Simulation summary

Crystal; Symmetry; Case; Method; Bader charge of Te at the site nearest the fault plane [e]; Nearest-neighbour distance of Te at the site closest to the fault plane [angstrom]; Bader charge of Te far from the fault [e]; Shortest interatomic distance to Te at a site far from the fault [angstrom]
InP; F-43m; Te on P's site at the antiphase boundary on (110), after sliding sideways from the ideal structure, charge +1; r²SCAN; -0.34; 2.506; -0.68; 2.852